Simulation summary

r2SCAN shifted to the HSE06 gap + spin-orbit coupling run on Bi₂CoHf₂Ir (Pm) finished: refractive index at long wavelengths = 4.18, electronic permittivity = 17.5, refractive index at 589 nm = 5.14, birefringence at long wavelengths = 0.022, birefringence at 589 nm = 0.089, onset of direct absorption at 1 per μm = 0.78 eV
r2SCAN+rVV10 shifted to the HSE06 gap run on C12H18MoN4O4 (Cc) finished: refractive index at 589 nm (along b) = 1.75, refractive index at 589 nm (at 24° from a) = 1.75, refractive index at 589 nm (at 15° from c) = 1.80